DFT results

Calculations on the 119Sn Mössbauer parameters of AgSn2As3 [Cc] with r2SCAN+rVV10 yield a mean isomer shift δ with respect to CaSnO3 or SnO2 of 1.93 mm/s.

With r2SCAN, we obtain for the 119Sn Mössbauer parameters of LuFe6Sn6 [P6/mmm] a mean isomer shift δ with respect to CaSnO3 or SnO2 of 1.76 mm/s.

With r2SCAN, we obtain for the 119Sn Mössbauer parameters of Au4AlSn5 [C2/m] a mean isomer shift δ with respect to CaSnO3 or SnO2 of 2.65 mm/s.

Calculations on the 119Sn Mössbauer parameters of LaYSn6 [P4/mmm] with r2SCAN yield a mean isomer shift δ with respect to CaSnO3 or SnO2 of 2.48 mm/s.

With r2SCAN, we obtain for the 119Sn Mössbauer parameters of Ti2Fe3Sn2 [R3m] a mean isomer shift δ with respect to CaSnO3 or SnO2 of 1.44 mm/s.

With r2SCAN+rVV10, we obtain for the 119Sn Mössbauer parameters of NaSn3P3 [Pmc21] a mean isomer shift δ with respect to CaSnO3 or SnO2 of 2.12 mm/s.

Calculations on the 119Sn Mössbauer parameters of YVPt2Sn2 [Pmn21] with r2SCAN yield a mean isomer shift δ with respect to CaSnO3 or SnO2 of 1.58 mm/s.

With r2SCAN+rVV10, we obtain for the 119Sn Mössbauer parameters of CoSn3Te [P21] a mean isomer shift δ with respect to CaSnO3 or SnO2 of 2.43 mm/s.

Calculations on the 119Sn Mössbauer spectrum of Tm3Cu4Sn4 [C2/m] with r2SCAN yield a mean isomer shift δ with respect to CaSnO3 or SnO2 of 1.67 mm/s.

Calculations on the 119Sn Mössbauer parameters of V12GaSn3 [Pmmm] with r2SCAN yield a mean isomer shift δ with respect to CaSnO3 or SnO2 of 1.45 mm/s.

Calculations on the 119Sn Mössbauer parameters of Sr2Cu3Sn5 [Ibam] with r2SCAN yield a mean isomer shift δ with respect to CaSnO3 or SnO2 of 2.07 mm/s.

Calculations on the 119Sn Mössbauer spectrum of Nb4Ni5Sn5 [I-4] with r2SCAN yield a mean isomer shift δ with respect to CaSnO3 or SnO2 of 1.58 mm/s.

With r2SCAN, we obtain for the 119Sn Mössbauer parameters of Pd15PtSn4 [P4/mmm] a mean isomer shift δ with respect to CaSnO3 or SnO2 of 1.63 mm/s.

With r2SCAN, we obtain for the 119Sn Mössbauer spectrum of Sr2Ni3CuSn4 [P-4m2] a mean isomer shift δ with respect to CaSnO3 or SnO2 of 1.81 mm/s.

With r2SCAN+rVV10, we obtain for the 119Sn Mössbauer parameters of Sn3AsTeSe [P21/m] a mean isomer shift δ with respect to CaSnO3 or SnO2 of 3.22 mm/s.

Calculations on the 119Sn Mössbauer parameters of SmMn6Sn6 [P6/mmm] with r2SCAN yield a mean isomer shift δ with respect to CaSnO3 or SnO2 of 1.95 mm/s.

With r2SCAN, we obtain for the 119Sn Mössbauer parameters of NiCuSn2 [P21/m] a mean isomer shift δ with respect to CaSnO3 or SnO2 of 2.05 mm/s.

Calculations on the 119Sn Mössbauer parameters of ScIr4Sn6 [I-42m] with r2SCAN yield a mean isomer shift δ with respect to CaSnO3 or SnO2 of 1.70 mm/s.

Calculations on the 119Sn Mössbauer parameters of Ba3CuSn3 [C2/m] with r2SCAN yield a mean isomer shift δ with respect to CaSnO3 or SnO2 of 2.00 mm/s.

With r2SCAN+rVV10, we obtain for the 119Sn Mössbauer parameters of SrSn4Te6 [P1] a mean isomer shift δ with respect to CaSnO3 or SnO2 of 3.07 mm/s.

Calculations on the 119Sn Mössbauer parameters of Ba2Rh3InSn4 [P-4m2] with r2SCAN yield a mean isomer shift δ with respect to CaSnO3 or SnO2 of 1.88 mm/s.

With r2SCAN, we obtain for the 119Sn Mössbauer spectrum of Au6Sn12Ge [R-3] a mean isomer shift δ with respect to CaSnO3 or SnO2 of 2.52 mm/s.

With r2SCAN, we obtain for the 119Sn Mössbauer parameters of YScAu2Sn2 [Pm] a mean isomer shift δ with respect to CaSnO3 or SnO2 of 1.70 mm/s.

Calculations on the 119Sn Mössbauer parameters of Sr3InAlSn2 [Imm2] with r2SCAN yield a mean isomer shift δ with respect to CaSnO3 or SnO2 of 1.87 mm/s.

Calculations on the 119Sn Mössbauer parameters of Sn3Sb8 [R-3m] with r2SCAN+rVV10 yield a mean isomer shift δ with respect to CaSnO3 or SnO2 of 2.82 mm/s.

Calculations on the 119Sn Mössbauer spectrum of La5Sn4 [C2/m] with r2SCAN yield a mean isomer shift δ with respect to CaSnO3 or SnO2 of 1.95 mm/s.

Calculations on the 119Sn Mössbauer spectrum of Y2NiIn2Sn4 [Cmmm] with r2SCAN yield a mean isomer shift δ with respect to CaSnO3 or SnO2 of 2.07 mm/s.

Calculations on the 119Sn Mössbauer spectrum of Hf4Fe2Sn5 [P2/m] with r2SCAN yield a mean isomer shift δ with respect to CaSnO3 or SnO2 of 1.95 mm/s.

Calculations on the 119Sn Mössbauer parameters of ordered Cs0.5K1.5MgSn [Pm] with r2SCAN yield a mean isomer shift δ with respect to CaSnO3 or SnO2 of 2.08 mm/s.

With r2SCAN, we obtain for the 119Sn Mössbauer parameters of Y4Mg5Sn6 [Cmc21] a mean isomer shift δ with respect to CaSnO3 or SnO2 of 1.84 mm/s.

With r2SCAN, we obtain for the 119Sn Mössbauer parameters of ordered Hf0.5Zr1.5SnN [P3m1] a mean isomer shift δ with respect to CaSnO3 or SnO2 of 1.99 mm/s.

With r2SCAN, we obtain for the 119Sn Mössbauer parameters of MnCoSn [Pmmn] a mean isomer shift δ with respect to CaSnO3 or SnO2 of 1.58 mm/s.